Computed values

Within DFT (r2SCAN), SrTi(PO4)2 (C2/c) is found to have an elastic constant C44 of 71.6 GPa, an elastic constant C55 of 39.2 GPa, an elastic constant C66 of 51.1 GPa, an elastic constant C15 of 9.0 GPa, an elastic constant C25 of 6.4 GPa and an elastic constant C35 of 3.1 GPa.

Within r2SCAN+U+rVV10, In5Ti2Cl12 (C2/m) is found to have a volume of 26.2 Å³/atom.

Within r2SCAN+rVV10, C13H13ClN2O3 (P2_1) is found to have a main component Vzz of the EFG tensor at Cl of 34.7 ×10²¹ V/m², an EFG asymmetry parameter η at the Cl site of 0.04, a magnitude of CQ(Cl) of 68.5 MHz and a Cl NQR frequency ν_NQR (highest line) of 34.3 MHz.

Hf3Co2Pd (P4/mmm) was studied in DFT (r2SCAN), where its formation energy per atom equals -0.47 eV per atom.

SrCuTeO6 (P312) was studied in DFT (r2SCAN), where its elastic constant C11 equals 204 GPa, its elastic constant C12 equals 90.1 GPa, its elastic constant C13 equals 57.9 GPa, its elastic constant C33 equals 120 GPa, its elastic constant C44 equals 41.8 GPa and its elastic constant C15 equals -17.5 GPa.

Within r2SCAN+U, Na2AgMnCl5 (Cmc2_1) is found to have a main component Vzz of the EFG tensor at Ag of -7.75 ×10²¹ V/m², an EFG asymmetry parameter η at the Ag site of 0.15, a main component Vzz of the EFG tensor at Mn of -3.66 ×10²¹ V/m², an EFG asymmetry parameter η at the Mn site of 0.36, a magnitude of CQ(Mn) of 29.2 MHz and a Mn NQR frequency ν_NQR (highest line) of 8.55 MHz.

Within DFT (r2SCAN), UMn2 (Fd-3m) is found to have an absorption cross section per unit volume of a small sphere in water from 400 to 700 nm of 11 μm²/μm³ and an absorption cross section per unit volume of a small sphere in water from 700 to 1350 nm of 2.6 μm²/μm³.

SrAg2InF8 (P-1) was studied in DFT (r2SCAN), where its G equals 20.4 GPa, its modulus of elasticity in tension equals 54.9 GPa, its transverse contraction ratio equals 0.35, its density equals 5.56 g/cm^3, its hydrostatic bulk modulus equals 53.8 GPa and its universal anisotropy index (5G_V/GR + KV/KR − 6) equals 2.8.

Pd2PtSn2 (Cmc2_1) was studied in DFT (r2SCAN), where its 4d orbital population per Pd atom (occupied states) equals 9.4, its centre of gravity of the occupied Pd 4d states with respect to the Fermi energy equals -3.23 eV, its 5d orbital population per Pt atom (occupied states) equals 9.1, its centre of gravity of the occupied Pt 5d states with respect to the Fermi energy equals -3.42 eV, its 5s orbital population per Sn atom (occupied states) equals 1.4 and its centre of gravity of the occupied Sn 5s states with respect to the Fermi energy equals -8.02 eV.

Rb2Mg2HF5 (P4/mmm) was studied in DFT (r2SCAN), where its minimum Mg–F interatomic distance equals 2.03 Å, its minimum Mg–H interatomic distance equals 2.03 Å and its minimum Rb–F interatomic distance equals 2.87 Å.

Within r2SCAN+rVV10, AgZnGaTe3 (Cm) is found to have a 4p orbital population per Ga atom (occupied states) of 1.9, a 5s orbital population per Te atom (occupied states) of 1.8, a band center ε_5s − E_VBM of occupied Te states of -11.70 eV, a 5p orbital population per Te atom (occupied states) of 4.6 and a band center ε_5p − E_VBM of occupied Te states of -3.05 eV.

Within r2SCAN+rVV10, Tl2CN2 (P-1) is found to have an elastic constant C44 of 6.3 GPa, an elastic constant C55 of 12.0 GPa, an elastic constant C66 of 17.9 GPa, an elastic constant C14 of 2.5 GPa, an elastic constant C15 of -3.3 GPa and an elastic constant C16 of -0.3 GPa.

Within r2SCAN+rVV10, SrCdBiI (R-3m) is found to have a valence-band hole effective mass within the ab plane of 0.43 mₑ and a mh* along c of 39 mₑ.

Within DFT (r2SCAN), Ni15Zn4Ge (P4/mmm) is found to have a formation energy per atom of -0.13 eV per atom.

Within DFT (r2SCAN), TlAlF4 (P4/mmm) is found to have a conduction-band effective mass parallel to the ab plane of 0.41 mₑ and an electron m* (∥ c) of 2.2 mₑ.

Within r2SCAN+rVV10, Rb2Te3 (Pnma) is found to have an elastic constant C11 of 26.3 GPa, an elastic constant C12 of 11.7 GPa, an elastic constant C13 of 15.7 GPa, an elastic constant C22 of 35.1 GPa, an elastic constant C23 of 8.4 GPa and an elastic constant C33 of 17.0 GPa.

Within r2SCAN+rVV10 shifted to the HSE06 gap, CsK2AgBr4 (Cmcm) is found to have a static refractive index n(0) of 1.70, an electronic dielectric constant of 2.88, an index of refraction at 589 nm of 1.73, an optical anisotropy Δn in the long-wavelength limit of 0.022, a birefringence at 589 nm of 0.026 and an Abbe value of 31.

Within DFT (r2SCAN), BaSO3 (Pm) is found to have an elastic constant C11 of 102 GPa, an elastic constant C12 of 48.1 GPa, an elastic constant C13 of 23.4 GPa, an elastic constant C22 of 102 GPa, an elastic constant C23 of 27.5 GPa and an elastic constant C33 of 86.4 GPa.

Within DFT (r2SCAN), LaYNb (P4/nmm) is found to have a magnetic moment per atom of 0.13 μ_B/atom.

Ta3AsSe3 (P63/m) was studied in DFT (r2SCAN), where its compression modulus equals 93 GPa.

Y3Ga5SiO14 (P3) was studied in DFT (r2SCAN), where its me* equals 0.41 mₑ.

Within DFT (r2SCAN), LaMg4 (Immm) is found to have a mean Bader atomic volume of lanthanum of 31.6 Å³ and a mean Bader atomic volume of magnesium of 24.4 Å³.

CsKC4N6 (C2/c) was studied in hybrid DFT (HSE06), where its theoretical minimum direct band gap equals 5.62 eV and its theoretical band gap with SOC equals 5.62 eV.

schreibersite (Fe2NiP) was studied in DFT (r2SCAN), where its Fe 3d projected DOS at the Fermi level (states/eV per Fe atom) equals 0.71, its Ni 3d projected DOS at the Fermi level (states/eV per Ni atom) equals 0.49 and its P 3p projected DOS at the Fermi level (states/eV per P atom) equals 0.17.